DFT results

| crystal | system | method | remark | electronic energy of the sixth intermediate relative to the separated reactants (adduct) [kJ/mol] | electronic energy of the seventh transition state relative to the separated reactants (Si-N breaks) [kJ/mol] | electronic energy ΔE of the product complex referenced to the free reactants [kJ/mol] |
|---|---|---|---|---|---|---|
| Si(NH2)2(OH)-NHSiH3 + HF reaction in water (Si–N bond breaking, silicon nitride cluster model) | 1 M etchant, 6 more waters treated explicitly, associative channel | ωB97M-V/SMD//B3LYP-D4 | this method missed its lab check | -119.2 | -108.5 | -149.5 |